First-principles data

Within r2SCAN, La3Ga3Al2SnO14 (#150) (at 300 K) is found to have a frequency at 50% cumulative lattice thermal conductivity for 100 nm grains of 96 cm⁻¹ and a frequency at 90% cumulative lattice thermal conductivity for 100 nm grains of 462 cm⁻¹.
Within HSE06 + spin-orbit coupling, valence-band holes in lithium hexahydridoplatinate(IV) (Li2PtH6) (#225) is found to have a 600 K Seebeck coefficient when doped to 1e+18 carriers per cubic centimeter of 790 μV/K, a 600 K Seebeck coefficient when doped to 1e+19 carriers per cubic centimeter of 592 μV/K, a 600 K Seebeck coefficient when doped to 1e+20 carriers per cubic centimeter of 394 μV/K and a 600 K Seebeck coefficient when doped to 1e+21 carriers per cubic centimeter of 199 μV/K.
Within r2SCAN, VAu2 (Immm) (at 600 K) is found to have a frequency below which phonons contribute 50% of κL of 48 cm⁻¹ and a frequency below which phonons contribute 90% of κL of 83 cm⁻¹.
K2Ca(SO4)2·H2O (P21/m) was studied in r2SCAN, where its average on-site force constant of K equals 39 N/m, its average on-site force constant of Ca equals 114 N/m, its average on-site force constant of H equals 265 N/m, its average on-site force constant of S equals 1248 N/m and its average on-site force constant of O equals 377 N/m.
Within r2SCAN+U and HSE06, NbVF6 (#2) is found to have a highest polar longitudinal optical phonon frequency of 652 cm⁻¹.
Within r2SCAN + spin-orbit coupling, conduction electrons in Sr2LaNbO6 (#14) is found to have a 300 K Seebeck coefficient when doped to 1e+18 carriers per cubic centimeter of -509 μV/K, a 300 K Seebeck coefficient when doped to 1e+19 carriers per cubic centimeter of -315 μV/K, a 300 K Seebeck coefficient when doped to 1e+20 carriers per cubic centimeter of -156 μV/K and a 300 K Seebeck coefficient when doped to 1e+21 carriers per cubic centimeter of -95 μV/K.
Within r2SCAN+U, Ag2FeF6 (#12) (remark: has imaginary modes; without LO-TO splitting) is found to have a highest phonon wavenumber at q = 0 (without LO–TO splitting) of 488 cm⁻¹.
CH3CoNa3O7P2 (#11) was studied in r2SCAN+rVV10 and HSE06, where its electronic part of the relative permittivity (εel) equals 2.46, its vibrational part of the static dielectric constant equals 2.85, its n equals 1.57, its refractive index anisotropy (Δn) equals 0.023, its below-gap reflectance equals 0.049 and its αel equals 15.0 Å³ per formula unit.
BaSrRhO3 (#12) (at 300 K) was studied in r2SCAN (remark: metallic, and in good metals electrons carry most of the heat; the lattice part leaves out scattering by electrons, so may be too high), where its lattice thermal conductivity along the a axis equals 4.6 W m⁻¹ K⁻¹, its κ_lat (b axis) equals 7.1 W m⁻¹ K⁻¹ and its lattice thermal conductivity along the c axis equals 3.8 W m⁻¹ K⁻¹.
Electrons in orthorhombic AgTaO3 (Cmcm) was studied in HSE06 + spin-orbit coupling, where its maximum S²σ/τ at 300 K for abs(S) ≥ 100 μV/K equals 25 ×10¹⁰ W/(m K² s).
Within r2SCAN+rVV10, Ba2GaSbO (#11) is found to have a mean vibrational wavenumber of the Ba sublattice of 86 cm⁻¹, a mean vibrational wavenumber of the Ga sublattice of 143 cm⁻¹, a mean vibrational wavenumber of the Sb sublattice of 95 cm⁻¹ and a mean vibrational wavenumber of the O sublattice of 321 cm⁻¹.
Valence-band holes in weberite strontium pyroantimonate was studied in HSE06 + spin-orbit coupling, where its 900 K Seebeck coefficient when doped to 1e+18 carriers per cubic centimeter equals 775 μV/K, its 900 K Seebeck coefficient when doped to 1e+19 carriers per cubic centimeter equals 576 μV/K, its 900 K Seebeck coefficient when doped to 1e+20 carriers per cubic centimeter equals 378 μV/K and its 900 K Seebeck coefficient when doped to 1e+21 carriers per cubic centimeter equals 184 μV/K.